First-principles data

formula, space group, theory, result
YMg5Pd6, P2/m, DFT (r2SCAN), theoretical energy band gap 0.0 eV
MnInCl3, C2/m, r²SCAN+U+rVV10 shifted to the HSE06 gap, "RI (λ = 589 nm, ⊥ ab plane) 2.00; index of refraction for a-polarized light (589 nm) 2.02; refractive index for 589 nm light polarised parallel to the b-axis 2.14"
Cs2CoAt4, P21/m, r²SCAN+rVV10, convex hull distance ΔE_hull 0.0 meV/atom; density 5.81 g/cm^3; ΔEf with SOC -0.854 eV atom⁻¹
Sr2Au4GaGe3, P-4m2, DFT (r2SCAN), Sr 4d PDOS at EF (states/eV/Sr atom) 0.38; Au 5d PDOS at EF (states/eV/Au atom) 0.12; Ga 4s PDOS at EF (states/eV/Ga atom) 0.11; Ga 4p PDOS at EF (states/eV/Ga atom) 0.42; Ge 4s PDOS at EF (states/eV/Ge atom) 0.053; Ge 4p PDOS at EF (states/eV/Ge atom) 0.51